MoN2 (molybdenum dinitride) (P6_3/mmc) (pressure: 7.5 GPa) was studied in HSE06, where its theoretical bandgap energy equals 1.68 eV.
Within LDA, Ca3 O4 Zn1 (Cmmm) is found to have a ΔEf of -2.83 eV per atom.